{"formula": "Ga-doped polar orthorhombic Hf₀.₅Zr₀.₅O₂ (Pca2₁) with Ga on 12.5% of cation sites and charge-compensating vacancies on 3.12% of O sites", "case": "(111) film at +2% biaxial strain, one quasi-random Hf14Zr14Ga4O62 cell, uniform polarization reversal with oxygen crossing the cation planes, through Pbcm", "xc": "HSE06 on r2SCAN+rVV10 geometries", "remark": "the polar phase is strongly distorted; includes an atom's hop to another site", "computed band gap (at the transition state) [eV]": 5.1}
{"formula": "bilayer of WSiGeN4 (N-Si-N-W-N-Ge-N from the bottom) on WSi2N4 in AbBcBbA BcCaCcB stacking", "case": "sites lettered from the bottom, anions in capitals, strained to a common lattice", "xc": "rev-vdW-DF2 with spin-orbit coupling", "remark": "not checked against measurements", "computed band gap [eV]": 1.7}
{"formula": "antipolar o-Hf₀.₅Zr₀.₅O₂ (Pbca) with 6.25% of cation sites occupied by Al and 6.25% by P", "case": "stress-free, one quasi-random Hf14Zr14Al2P2O64 cell", "xc": "DFT-PBEsol", "remark": "not checked against measurements", "computed band gap (counting any defect levels) [eV]": 3.4}
{"formula": "anatase TiO2 with 1 Mg for Ti and 2 Sb for Ti in 16 formula units", "case": "lowest arrangement found, stress-free, space group C2", "xc": "HSE06 on r2SCAN+rVV10 geometries", "remark": "not checked against measurements", "computed band gap [eV]": 3.9}
{"formula": "wurtzite Al₀.₆₇Sc₀.₃₃N co-doped with Mg (4.17% of cation sites) and Si (4.17% of cation sites)", "case": "stress-free, one quasi-random Al28Sc16Si2Mg2N48 cell, uniform polarization reversal through the layered hexagonal structure", "xc": "HSE06 on r2SCAN+rVV10 geometries", "computed band gap (at the transition state) [eV]": 2.9}
{"formula": "antipolar orthorhombic (Pbca) HfO2 with Sc on 6.25% of the cation sites and compensating vacancies on 1.56% of the O sites", "case": "clamped to the polar phase's (111) plane at -3% biaxial strain, in its own lowest orientation, one quasi-random Hf30Sc2O63 cell", "xc": "DFT (LDA)", "remark": "not checked against measurements", "computed band gap (counting any defect levels) [eV]": 3.6}
{"formula": "polar orthorhombic (Pca21) Hf0.75Zr0.25O2 with Sc on 6.25% of the cation sites and compensating vacancies on 1.56% of the O sites", "case": "stress-free, one quasi-random Hf23Zr7Sc2O63 cell, uniform polarization reversal with oxygen crossing the cation planes, through Pbcm", "xc": "HSE06 on r2SCAN+rVV10 geometries", "computed band gap (at the transition state) [eV]": 4.9}
{"formula": "(Al, W) co-doped monoclinic HfO₂ (P21/c) with 12.5% Al and 6.25% W on the cation sites", "case": "stress-free, one quasi-random Hf26Al4W2O64 cell", "xc": "DFT-PBEsol", "remark": "not checked against measurements", "computed band gap (counting any defect levels) [eV]": 2.5}
{"formula": "two-layer SnSSe on PtSe₂ heterostructure in the AbC AcB stacking, with Se-Sn-S sequence from the bottom in the top layer", "case": "sites lettered from the bottom, anions in capitals, strained to a common lattice", "xc": "r2SCAN+rVV10", "remark": "not checked against measurements", "computed band gap [eV]": 0.7}
{"formula": "zinc-blende-type GaN alloyed with Mg and Ge at cation fractions of 16.7% and 16.7%, respectively", "case": "stress-free, one quasi-random Ga32Mg8Ge8N48 cell", "xc": "HSE06 on r2SCAN+rVV10 geometries", "remark": "this method missed its lab check", "computed band gap (counting any defect levels) [eV]": 2.8}
{"formula": "Y-doped polar orthorhombic HfO₂ (Pca2₁) with Y on 6.25% of cation sites and charge-compensating vacancies on 1.56% of O sites", "case": "(001) film at -3% biaxial strain, one quasi-random Hf30Y2O63 cell, uniform polarization reversal with the polar and spacer layers swapping roles", "xc": "HSE06 on r2SCAN+rVV10 geometries", "computed band gap (at the transition state) [eV]": 5.3}
{"formula": "AlN:Mg,Ti (16.7 and 16.7 cat%, respectively), layered hexagonal structure with the layers fixed flat", "case": "clamped to the wurtzite phase's (0001) plane at -1% biaxial strain, one quasi-random Al32Mg8Ti8N48 cell", "xc": "DFT (LDA)", "remark": "the same calculation in HSE06 missed its lab check", "computed band gap (counting any defect levels) [eV]": 0.3}
{"formula": "GaN in the NaCl (B1) structure containing 4.17% strontium and 4.17% tin on the metal sites", "case": "stress-free, one quasi-random Ga44Sr2Sn2N48 cell", "xc": "HSE06 on r2SCAN+rVV10 geometries", "remark": "this method missed its lab check", "computed band gap (counting any defect levels) [eV]": 1.6}
{"formula": "wurtzite AlN co-doped with Zn (16.7% of cation sites) and Ti (16.7% of cation sites)", "case": "(0001) film at -1% biaxial strain, one quasi-random Al32Zn8Ti8N48 cell, uniform polarization reversal through the layered hexagonal structure", "xc": "HSE06 on r2SCAN+rVV10 geometries", "computed band gap (at the transition state) [eV]": 1.6}
{"formula": "polar orthorhombic (Pca21) ZrO2 with Mg on 6.25% of the cation sites and Nb on 12.5% of the cation sites", "case": "stress-free, one quasi-random Zr26Nb4Mg2O64 cell, lowest unconstrained path found for polarization reversal in 32 formula units", "xc": "HSE06 on r2SCAN+rVV10 geometries", "computed band gap (at the transition state) [eV]": 4.6}
{"formula": "cation-codoped polar orthorhombic ZrO₂ containing Mg (3.12% of cation sites) and Nb (6.25% of cation sites)", "case": "stress-free, one quasi-random Zr29Nb2MgO64 cell, lowest unconstrained path found for polarization reversal in 32 formula units", "xc": "HSE06 on r2SCAN+rVV10 geometries", "computed band gap (at the transition state) [eV]": 4.8}
{"formula": "tetragonal (P42/nmc) HfO2 with Ba on 6.25% of the cation sites and Mo on 6.25% of the cation sites", "case": "stress-free, one quasi-random Hf28Ba2Mo2O64 cell", "xc": "HSE06 on r2SCAN+rVV10 geometries", "remark": "not checked against measurements; the tetragonal cell is distorted, and is tetragonal only on average", "computed band gap (counting any defect levels) [eV]": 3.4}
{"formula": "monoclinic (P21/c) Hf0.5Zr0.5O2 with Ag on 6.25% of the cation sites and compensating vacancies on 4.69% of the O sites", "case": "stress-free, one quasi-random Hf15Zr15Ag2O61 cell", "xc": "hybrid DFT (HSE06)", "remark": "not checked against measurements", "computed band gap (counting any defect levels) [eV]": 3.9}
{"formula": "rock salt AlN with Ga on 4.17% of the cation sites and Gd on 4.17% of the cation sites", "case": "stress-free, one quasi-random Al44Ga2Gd2N48 cell", "xc": "HSE06 on r2SCAN+rVV10 geometries", "remark": "this method missed its lab check; 4f levels left out", "computed band gap (counting any defect levels) [eV]": 4.9}
{"formula": "wurtzite AlN co-doped with Ca (16.7% of cation sites) and Ti (16.7% of cation sites)", "case": "(0001) film at +3% biaxial strain, one quasi-random Al32Ca8Ti8N48 cell, lowest unconstrained path found for polarization reversal in 48 formula units", "xc": "HSE06 on r2SCAN+rVV10 geometries", "computed band gap (at the transition state) [eV]": 2.5}
{"formula": "AlGaSe₃ quintuple layer of α-In₂Se₃ type (Se-Ga-Se-Al-Se from the top)", "case": "relaxed from a polar start, fourfold metal below and sixfold above", "xc": "HSE06 on r2SCAN+rVV10 geometries", "remark": "not checked against measurements; another form is lower than the polar one", "computed band gap [eV]": 1.9}
{"formula": "layered hexagonal (held flat) GaN with Cr on 25% of the cation sites", "case": "stress-free, one quasi-random Ga36Cr12N48 cell", "xc": "HSE06 on r2SCAN+rVV10 geometries", "remark": "this method missed its lab check; an electronic state is unsure", "computed band gap (counting any defect levels) [eV]": 1.5}
{"formula": "AlN:Sr,Hf (8.33 and 8.33 cat%, respectively), layered hexagonal structure with the layers fixed flat", "case": "stress-free, one quasi-random Al40Sr4Hf4N48 cell", "xc": "r2SCAN+rVV10", "remark": "the same calculation in HSE06 missed its lab check", "computed band gap (counting any defect levels) [eV]": 2.6}
{"formula": "La-doped orthorhombic Pbcn HfO₂ with 6.25% of cation sites doped and charge-compensating O vacancies on 1.56% of O sites", "case": "clamped to the polar phase's (001) plane at -3% biaxial strain, in its own lowest orientation, one quasi-random Hf30La2O63 cell", "xc": "HSE06 on r2SCAN+rVV10 geometries", "remark": "not checked against measurements", "computed band gap (counting any defect levels) [eV]": 4.8}
{"formula": "layered hexagonal (held flat) Zn0.67Mg0.33O with In on 8.33% of the cation sites and compensating vacancies on 4.17% of the cation sites", "case": "stress-free, one quasi-random Zn26Mg16In4O48 cell", "xc": "DFT-PBEsol", "remark": "the same calculation in HSE06 missed its lab check", "computed band gap (counting any defect levels) [eV]": 1.2}
{"formula": "antipolar Pbca-Hf₀.₅Zr₀.₅O₂ with 12.5% of the host cations replaced by gadolinium and 3.12% of the oxygen sites left vacant to compensate", "case": "clamped to the polar phase's (001) plane at +2% biaxial strain, in its own lowest orientation, one quasi-random Hf14Zr14Gd4O62 cell", "xc": "DFT (r2SCAN)", "remark": "not checked against measurements; 4f levels left out", "computed band gap (counting any defect levels) [eV]": 4.3}
{"formula": "GaN:Zn,W (37.5 and 12.5 cat%, respectively), layered hexagonal structure with the layers fixed flat", "case": "stress-free, one quasi-random Ga24Zn18W6N48 cell", "xc": "HSE06 on r2SCAN+rVV10 geometries", "remark": "this method missed its lab check; an electronic state is unsure; a structure has almost no gap, so the k-mesh may be too coarse", "computed band gap (counting any defect levels) [eV]": 0.5}
{"formula": "monoclinic (P21/c) Hf0.5Zr0.5O2 with Al on 6.25% of the cation sites and compensating vacancies on 1.56% of the O sites", "case": "clamped to the polar phase's (001) plane at +1% biaxial strain, in its own lowest orientation, one quasi-random Hf15Zr15Al2O63 cell", "xc": "r2SCAN+rVV10", "remark": "not checked against measurements", "computed band gap (counting any defect levels) [eV]": 4.3}
{"formula": "rock salt ZnO with Li on 4.17% of the cation sites and Al on 4.17% of the cation sites", "case": "stress-free, one quasi-random Zn44Li2Al2O48 cell", "xc": "DFT (LDA)", "remark": "the same calculation in HSE06 missed its lab check", "computed band gap (counting any defect levels) [eV]": 1.3}
{"formula": "rutile TiO2 with 1 In for Ti and 1 F for O in 16 formula units", "case": "lowest arrangement found, stress-free, space group Cm", "xc": "DD-PBE0 on r2SCAN+rVV10 geometries", "remark": "not checked against measurements", "computed band gap [eV]": 3.2}
{"formula": "rock salt Al0.75Sc0.25N with Ca on 2.08% of the cation sites and Si on 2.08% of the cation sites", "case": "stress-free, one quasi-random Al34Sc12SiCaN48 cell", "xc": "DFT (r2SCAN)", "remark": "the same calculation in HSE06 missed its lab check", "computed band gap (counting any defect levels) [eV]": 2.0}
{"formula": "oxygen-deficient tetragonal Hf₀.₅Zr₀.₅O₂ (P42/nmc), 1.56% of O sites vacant with no charge compensation", "case": "clamped to the polar phase's (001) plane at 0% biaxial strain, in its own lowest orientation, one quasi-random Hf16Zr16O63 cell", "xc": "HSE06 on r2SCAN+rVV10 geometries", "remark": "not checked against measurements", "computed band gap (counting any defect levels) [eV]": 2.3}